{"formula": "In5NP4", "sg": "R3m", "case": "+3% uniaxial strain along [0001]", "xc": "GFN1-xTB (tight binding)", "energy relative to the unstrained cell [meV/atom]": 5.993, "uniaxial stress, positive in tension [GPa]": 2.580}
{"formula": "Al4N3P", "sg": "P-43m", "case": "+0.75% biaxial strain in the (001) plane", "xc": "r2SCAN meta-GGA", "energy relative to the unstrained cell [meV/atom]": 0.998, "mean in-plane stress, positive in tension [GPa]": 1.781}
{"formula": "CaMg3Se4", "sg": "Cm", "case": "-3.6% uniaxial strain along [010]", "xc": "r²SCAN+D3(BJ)", "energy relative to the unstrained cell [meV/atom]": 4.643, "uniaxial stress, positive in tension [GPa]": -1.520}
{"formula": "Sb2Se2Te", "sg": "R-3m", "case": "-3% uniaxial strain along [0001], other dimensions held", "xc": "rev-vdW-DF2", "energy relative to the unstrained cell [meV/atom]": 4.121, "uniaxial stress, positive in tension [GPa]": -1.574}
{"formula": "Au", "sg": "Fm-3m", "case": "+2% uniaxial strain along [110]", "xc": "r2SCAN meta-GGA", "remark": "doubtful", "energy relative to the unstrained cell [meV/atom]": 1.432}
{"formula": "alpha-calcium difluoride", "case": "+1% biaxial strain in the (110) plane", "xc": "r²SCAN+D3(BJ)", "energy relative to the unstrained cell [meV/atom]": 1.281, "mean in-plane stress, positive in tension [GPa]": 1.525}
{"formula": "CdZn2Te3", "sg": "Cc", "case": "-0.75% biaxial strain in the (001) plane", "xc": "bond-order (force field)", "energy relative to the unstrained cell [meV/atom]": 0.982, "mean in-plane stress, positive in tension [GPa]": -0.726}
{"formula": "Al5As2Sb3", "sg": "I-4m2", "case": "+2% biaxial strain in the (001) plane, other dimensions held", "xc": "PET-OMAD-S+D3(BJ) (machine-learned potential)", "energy relative to the unstrained cell [meV/atom]": 8.308, "mean in-plane stress, positive in tension [GPa]": 2.479}
{"formula": "pseudowollastonite-type strontium metasilicate", "case": "+3.6% biaxial strain in the (001) plane, other dimensions held", "xc": "rigid-ion Morse (force field)", "energy relative to the unstrained cell [meV/atom]": 12.95, "mean in-plane stress, positive in tension [GPa]": 3.390}
{"formula": "InAl2NP2", "sg": "I-4m2", "case": "+1.5% shear strain between [100] and [001]", "xc": "r2SCAN meta-GGA", "energy relative to the unstrained cell [meV/atom]": 0.735, "shear stress [GPa]": 0.885}
{"formula": "Ga3NP2", "sg": "I-4m2", "case": "-3% uniaxial strain along [001]", "xc": "DFT (PBEsol)", "energy relative to the unstrained cell [meV/atom]": 4.987, "uniaxial stress, positive in tension [GPa]": -2.899}
{"formula": "InGa2Al3Sb6", "sg": "P3m1", "case": "-1% biaxial strain in the (11-20) plane", "xc": "PET-MAD-S 1.6+D3(BJ) (machine-learned potential)", "energy relative to the unstrained cell [meV/atom]": 1.914, "mean in-plane stress, positive in tension [GPa]": -1.032}